DFT results

At the WC level, L21 AlRu2Ti shows a Fermi velocity averaged over the Fermi surface of 3.392 10⁵ m/s.